antimony atom replacing germanium at site 3 (atomic plane 2, 4 Si in the first coordination shell) in sample 15 of the junction between Si0.5Ge0.5 and amorphous Ti0.50(Si,Ge)0.50 by r2SCAN (VASP, relaxed, spin orbit: False) -> segregation energy relative to the bulk -0.844 eV, electron SBH shift -0.446 eV, added volume ΔV from the dopant 4.79 Å3
S-doped Ru (21-30) GB (substitutional, loose site) by PET-MAD (a learned potential) -> segregation energy normalised per defect -0.349 eV, grain boundary energy (GBE) 1.32 J m⁻², excess volume per unit area 0.800 Å
O adsorbed on monolayer W on Ru/Mo(110) by PET-MAD (a learned potential) -> O chemisorption energy at 1/4 ML -5.69 eV, ΔE_ads(O, 1/4 → 1/2 ML) -5.02 eV, differential adsorption energy of oxygen on going from 1/2 to 1 monolayer -4.61 eV, perpendicular O vibrational frequency at 1/4 ML 490 cm⁻¹
P in a void on the film side of the a-Ti0.50(Si,Ge)0.50/Si0.5Ge0.5 interface (sample 14, site 1, coordinated by 1 Ti, 2 Ge and 4 Si) by r2SCAN (VASP, unrelaxed) -> segregation energy relative to the bulk 2.53 eV, electron SBH shift 0.0777 eV
Σ = 11 (113) boundary in copper containing one B interstitial at position 1 and one H interstitial at position 2 by LDA (CP2K, unrelaxed, minimal basis) -> specific resistance AR 0.9755 fΩ m²
B for Si in plane 1 (site 1, with 1 Ti, 1 Ge and 3 Si as neighbours) at a contact of amorphous Ti0.50(Si,Ge)0.50 on Si0.5Ge0.5, sample 1 by r2SCAN (VASP, relaxed) -> segregation energy relative to the bulk -0.364 eV, electron SBH shift 0.242 eV, added volume ΔV from the dopant -10.9 Å3
sample 2 of the contact of amorphous Co0.50Si0.50 on silicon with Si replaced by P at plane 3, site 3 (4 Si neighbours) by r2SCAN (our DFT code, on VASP's structure) -> segregation energy relative to the bulk -0.653 eV, electron SBH shift -0.582 eV
selenium dopant replacing germanium at site 4 of atomic plane 5 (coordinated by 3 Ge and 1 Si) at the interface between Si0.5Ge0.5 and amorphous Ti0.33(Si,Ge)0.67, sample 4 by r2SCAN (VASP, relaxed) -> segregation energy relative to the bulk -0.309 eV, electron SBH shift -0.261 eV, added volume ΔV from the dopant 7.27 Å3